Simulation summary

crystal & space group & case & theory & remark & defect formation enthalpy ΔH$_{f}$ [eV] \\
\hline
Sc$_{3}$RuCo$_{2}$Ga$_{3}$ & P31m & neutral Ru-on-Ga antisite defect (Ru$_\text{Ga}$), 27-atom supercell, referenced to the pure elements & DFT-PBEsol & - & 1.56 \\
alpha2-trititanium aluminide & - & neutral vacancy on the Al sublattice (V$_\text{Al}$), aluminum-rich, 24 atoms/cell & PET-OMat-S (machine-learned potential) & - & 3.25 \\
Ca$_{2}$Rh$_{4}$Sn$_{3}$Sb & P$\bar{4}$m2 & neutral vacancy on the Sn sublattice (V$_\text{Sn}$) (4-fold site), 30-atom supercell, referenced to the pure elements & AM05 & doubtful: it includes the strain energy of another functional's geometry & 2.04 \\
SnGeBi$_{2}$Te$_{5}$ & R3m & neutral vacancy on the Bi sublattice (V$_\text{Bi}$) (site 2 of 2), 36-atom supercell, referenced to the pure elements & DFT (LDA) & doubtful: it includes the strain energy of another functional's geometry & 2.00 \\
ordered Sn$_{0.25}$Si$_{0.25}$Ge$_{0.5}$ & C222 & neutral Sn-on-Ge antisite defect (Sn$_\text{Ge}$) (site 1 of 2), 24-atom supercell, referenced to the pure elements & SCAN+rVV10 & doubtful: it includes the strain energy of another functional's geometry & 0.28 \\
PdS (palladium sulfide) & P$\bar{3}$m1 & neutral O in an interstitial position (O$_\text{i}$), (0001) biaxial strain ε = +2%, 36-atom cell, Pd-rich limit & MACE-MPA-0 (machine-learned potential) & - & -0.58 \\
LiSr$_{2}$RuO$_{6}$ & Fm$\bar{3}$m & neutral vacancy on the Sr sublattice (V$_\text{Sr}$), 40-atom supercell, referenced to the pure elements & SevenNet-l3i5 (machine-learned potential) & - & 7.81 \\
InCdGaF$_{6}$ & P312 & neutral F self-interstitial (F$_\text{i}$), 27-atom supercell, referenced to the pure elements & SevenNet-l3i5 (machine-learned potential) & doubtful & -2.68 \\
ZrSnS$_{3}$Se & C2/m & neutral vacancy on the Zr sublattice (V$_\text{Zr}$), 24-atom supercell, referenced to the pure elements & DFT (LDA) & doubtful: it includes the strain energy of another functional's geometry & 7.53 \\
ordered Cd$_{0.2}$Zn$_{0.8}$S & Cm & neutral Cd self-interstitial (Cd$_\text{i}$), 30-atom supercell, referenced to the pure elements & PET-OMAD-S (machine-learned potential) & - & 3.67 \\
Y$_{8}$BTe$_{4}$S$_{3}$ & R$\bar{3}$m & neutral vacancy on the Te sublattice (V$_\text{Te}$) (site 1 of 2), 32-atom supercell, referenced to the pure elements & DFT-PBEsol & - & 3.58 \\
ZnFePO$_{5}$ & P$\bar{1}$ & neutral vacancy on the O sublattice (V$_\text{O}$) (site 4 of 5), 32-atom supercell, referenced to the pure elements & DFT-r2SCAN & - & 4.44 \\
HfZr3NbN5 & I4mm & neutral Hf-on-Zr antisite (site 3 of 3), 50-atom cell, from the pure elements & DFT-r2SCAN & doubtful: the cells may differ in a second way, such as a distortion that only some of them made, so their differences needn't come from the stated change & -0.44 \\
Ag$_{4}$CuIn & P3m1 & neutral vacancy on the Ag sublattice (V$_\text{Ag}$) (site 4 of 4), 24-atom supercell, referenced to the pure elements & DFT-PBEsol & - & 1.07 \\
Y$_{6}$C$_{2}$N & C2/m & neutral C-on-N antisite defect (C$_\text{N}$), 36-atom supercell, referenced to the pure elements & PET-MAD-S 1.6 (machine-learned potential) & - & 2.58 \\
Pb7S5Se2 & R-3m & neutral S vacancy (site 3 of 3), 42-atom cell, from the pure elements & DFT (LDA) & doubtful: it includes the strain energy of another functional's geometry & 2.53 \\